Crystal; Symmetry; measured; Theory; Result
CsGaS2-mC16; -; -; r²SCAN; "ε∞ 3.53; lowest Γ-point optical vibrational wavenumber 34 1/cm; maximum phonon frequency ω_max at Γ (with NAC) 389 1/cm; mean infrared-active phonon frequency 67 1/cm"
ZrO2; No. 137; electronic permittivity = 4.9 (tetragonal, average over directions); PBE0; "ε∞ 4.71; lowest Γ-point optical vibrational wavenumber 108 1/cm; maximum phonon frequency ω_max at Γ (with NAC) 758 1/cm"
orthorhombic perovskite CaHfO3; -; -; r2SCANh; "ε∞ 3.91; lowest Γ-point optical vibrational wavenumber 87 1/cm; maximum phonon frequency ω_max at Γ (with NAC) 803 1/cm"
LaZr9O20; No. 1; -; HSE06, on the structure from r2SCAN; ε∞ 4.83
GaAlTe2; P-6m2; -; r²SCAN; ε∞ 7.79
Ca2Sn3O8; No. 12; -; r2SCANh; "ε∞ 3.31; lowest Γ-point optical vibrational wavenumber 123 1/cm; maximum phonon frequency ω_max at Γ (with NAC) 676 1/cm"
Tl3TaO4; P63; -; r²SCAN; "ε∞ 3.76; lowest Γ-point optical vibrational wavenumber 23 1/cm; maximum phonon frequency ω_max at Γ (with NAC) 831 1/cm"
CuAlSeS; I212121; -; B3LYP; "ε∞ 5.70; lowest Γ-point optical vibrational wavenumber 70 1/cm; maximum phonon frequency ω_max at Γ (with NAC) 445 1/cm"
In2TiO5; Pnma; -; r2SCANh; "ε∞ 4.66; lowest Γ-point optical vibrational wavenumber 72 1/cm; maximum phonon frequency ω_max at Γ (with NAC) 863 1/cm"
Mg2SeS; No. 115; -; r²SCAN; ε∞ 4.01
BaGa2O4; No. 173; -; r2SCANh; "ε∞ 3.12; lowest Γ-point optical vibrational wavenumber 57 1/cm; maximum phonon frequency ω_max at Γ (with NAC) 819 1/cm"
AgZn2InS4; I-42m; -; HSE06; "ε∞ 5.50; lowest Γ-point optical vibrational wavenumber 60 1/cm; maximum phonon frequency ω_max at Γ (with NAC) 358 1/cm"